Simulation summary

Compound  Space group  Case  Functional  Remark  Result
monoclinic HfO2  P2_1/c, #14  (Li_i + N_O) complex, energetically preferred configuration in each charge state  hybrid DFT (HSE06)  the pair may not be bound; its two charges lie on unlike sites or axes; a charge isn't stable at this strain; not checked against measurements  (+2/0) charge transition level above the VBM at +2% biaxial strain in the (001) plane 1.465 eV
α-quartz SiO2  -  (H_i + B_Si) complex, energetically preferred configuration in each charge state  hybrid DFT (HSE06)  the supercell may bias an open shell's anisotropy; a charge isn't stable at this strain; not checked against measurements  (+1/0) charge transition level above the VBM at +2% biaxial strain in the (001) plane -0.011 eV
4H-SiC  P63mc  B on C's site next to interstitial O, in its lowest form at each charge  hybrid DFT (HSE06)  a charge isn't stable at this strain; not checked against measurements  (+2/+1) charge transition level above the VBM at +2% biaxial strain in the (001) plane -0.119 eV; Fermi level above EV at which the stable charge state changes between +2 and +1, for the lowest-energy defect orientation at -1% strain under uniaxial stress along [100] -0.004 eV; Fermi level above EV at which the stable charge state changes between +2 and +1, for the lowest-energy defect orientation at +1% strain under uniaxial stress along [100] -0.008 eV
ordered Hf0.5Zr0.5O2  Pc, #7  point defect W_Hf, ordered alloy, lowest-energy configuration for each charge state  hybrid DFT (HSE06)  the supercell may bias an open shell's anisotropy; it may have changed its form; not checked against measurements  (+2/+1) charge transition level above the VBM at +2% biaxial strain in the (001) plane 3.212 eV
alpha-Al2O3  -  (Mg_Al + F_O) complex, energetically preferred configuration in each charge state  hybrid DFT (HSE06)  the pair may not be bound; a charge isn't stable at this strain; not checked against measurements  (0/-2) charge transition level above the VBM at +2% biaxial strain in the (001) plane 7.568 eV